Computed values

CdTe (No. 216), under uniaxial tension along [210], all other stress components relaxed
functional: r2SCAN
separation of the cadmium–tellurium neighbours most extended by the load at 27.5% applied tensile strain: 3.094 Å